DFT results

[r2SCAN] In4P2AsSb (space group P3m1), (11-20) facet, 6.4 Å film: mean nearest-neighbour (NN) spacing = 2.593 Å, slab thickness between the outermost nuclei = 5.234 Å, separation of the closest pair of atoms = 2.499 Å
[r2SCAN] SrO, (10-11) surface slab, about 15 Å thick: VBM depth below vacuum = 4.7 eV
[PBEsol] CuPt6Co5 (space group Cmmm): polycrystalline longitudinal sound velocity = 4.920 km s⁻¹, S-wave velocity of the polycrystalline material = 2.635 km s⁻¹, θD from elastic constants = 372.4 K
[r2SCAN] Al2In2ScN5 (space group Cm): theoretical Eg = 2.0 eV
[HSE06] Bi2Sc4O (space group I4/mmm), (100) facet, 6.4 Å film (remark: doubtful: it includes the strain energy of another functional's geometry): surface energy γ = 0.9 J/m2
[PBEsol] RuMnCaGe2 (space group I-4m2): bulk modulus K = 106 GPa
[HSE06] AlSb (space group P42/mnm), neutral vacant Al site, 32-atom cell: theoretical largest Eg near the Fermi energy = 1.015 eV, theoretical HOMO-LUMO energy gap ΔEHL = 0.000 eV; vs experiment: undoped AlSb (phase not stated): band gap = 1.6 eV (indirect, conduction minimum at X)
[PBEsol] PdCo, (10-10) surface slab, about 9 Å thick ({211} on the underlying cubic axes), with Pt for the outermost Pd: work function φ = 5.1 eV
[vdW-DF3-opt2] GaPdBa (space group P213), (110) facet, 9.6 Å film: work function φ = 2.6 eV
[HSE06] SrGa2Al (space group Pnma), (001) surface, 11.4 Å film (remark: doubtful: it includes the strain energy of another functional's geometry): surface energy γ = 0.9 J/m2
[PBEsol] Ti2Al2GeO9 (space group C2/m), N substitutional on O (site 1 of 7), 1 in 18 (remark: doubtful): theoretical largest Eg near the Fermi energy = 1.127 eV
[LDA] In3GaZn8La3 (space group P-1), middle pair (remark: doubtful: it includes the strain energy of another functional's geometry): binding energy Eb of the defect pair (negative for attraction) = 0.034 eV
[PBEsol] Cu2UGe2 (space group I4/mmm), Zn substitutional on Ge, 1 in 10: unit-cell parameter a = 3.980 Å, lattice parameter c = 10.22 Å, average distance from the impurity site to the 5 nearest atoms = 2.379 Å, relative change in mean atomic volume = -0.217 %
[HSE06] Sr5Sn2 (space group C2/c), (001) surface, 12.6 Å film: theoretical Eg = 0.0 eV
[HSE06] Al3In2P5 (space group R3m), (11-20) facet, 4.0 Å film: theoretical Eg = 2.8 eV
[r2SCAN+D3(BJ)] PtYCa2Sr (space group P4/mmm), neutral vacant Y site, 30-atom cell, from the pure elements: defect formation enthalpy ΔHf = 1.7 eV